Simulation summary

crystal, space group, system, theory, result
Hg2Zn5Te7, No. 8, "Zn-site Al (site 3 of 5), doped with 20% aluminum", HSE06, calculated widest gap near the Fermi level 1.072 eV; calculated gap between filled and empty levels 0.000 eV
KIrS2, No. 166, "(11-20) slab, t_film = 7.4 Å", optB86b-vdW, electron affinity 3.31 eV